{"compound": "Zn2SnO4 (P4122) with Zr on 12.5% of the Sn sites (1.5×10²¹ cm⁻³)", "system": "periodic array of neutral dopants, at the undoped r2SCAN lattice, no spin-orbit coupling", "method": "r²SCAN", "remark": "not checked against measurements", "rms electron–impurity matrix element times supercell volume at momentum transfer 0.81 Å⁻¹, 1.69 eV from the band edge [eV Å³]": 45}
{"compound": "antipolar orthorhombic (Pbca) Hf0.5Zr0.5O2 with Sc on 12.5% of the cation sites and compensating vacancies on 3.12% of the O sites", "system": "clamped to the polar phase's (001) plane at 0% biaxial strain, in its own lowest orientation, one quasi-random Hf14Zr14Sc4O62 cell", "method": "r2SCAN+rVV10", "remark": "not checked against measurements", "shortest pseudocubic lattice parameter [Å]": 5.044, "second-longest pseudocubic lattice parameter [Å]": 5.080, "largest pseudocubic lattice parameter [Å]": 5.216}
{"compound": "c-BN", "system": "(Mg_B–C_N) defect complex, charge +1, spin 1/2, about C1 symmetry, nucleus: N with 4 B at 1.55 to 1.58 Å, 2.39 Å from the atom with the most spin", "method": "r2SCAN on HSE06 geometries", "remark": "probably depends on the cell's size", "¹⁴N quadrupole coupling constant e²qQ/h [MHz]": 0.34, "Voronoi spin population of the atom [electrons]": 0.049}
{"compound": "non-crystalline Ga₂O₃", "system": "Ga atom (bonded to 4 O; to 5 O without the defect; 2.05 Å from the defect) at an O vacancy (charge 0; the missing O was bonded to 3 Ga; nearest metals Ga at 2.1 Å, Ga at 2.1 Å, Ga at 2.3 Å, Ga at 3.0 Å and Ga at 3.2 Å)", "method": "HSE06 on r2SCAN geometries", "remark": "such values missed their lab check; a learned potential made the glass", "⁷¹Ga NMR quadrupolar coupling parameter C_Q [MHz]": -15.7}